formula & symmetry & system & theory & remark & calculated band gap [eV] & observed \\
\hline
C$_{36}$H$_{22}$Br$_3$N$_{10}$ & P$\bar{1}$, #2 & at p = 0.5 GPa & MS-PBEl & doubtful: so small a gap may close between the k-points & 0.06 & - \\
C16H6S6 & C2/c & - & EV93 & - & 1.58 & - \\
HgCl$_2$ (corrosive sublimate) & Pnma, #62 & +4.5% (100) biaxial strain & HSE06+D3 & - & 4.51 & unstrained HgCl2 (Pnma): band gap = 4.4 eV \\
wurtz-stannite MgCu$_2$SiS$_4$ & - & - & GLLB-SC & - & 3.84 & band gap = 3.2 eV (orthorhombic) \\
Ta$_3$Mo$_4$ & I4/mmm, #139 & - & r2SCAN meta-GGA & - & 0.00 & - \\
PbZn$_5$S$_4$Te$_2$ & R3, #146 & - & evGW0@r2SCAN & - & 3.10 & - \\
CdAl$_4$SbAs$_3$Se & Pm, #6 & +2.25% (100) biaxial strain & HSE06 hybrid DFT & - & 1.45 & - \\
BaIn$_6$Al$_2$ & P4/mmm, #123 & - & HSE06 hybrid DFT & - & 0.00 & - \\
U$_2$RhCd$_8$ & P4/mmm, #123 & - & HISS & - & 0.00 & - \\
TiMo$_3$Se$_5$Te$_3$ & Cm, #8 & - & rev-vdW-DF2 & - & 0.00 & - \\
VTl$_2$F$_4$ & I4/mmm, #139 & - & BEEF-vdW & - & 0.00 & - \\
LuFeSi & P4/nmm, #129 & - & WC & - & 0.00 & - \\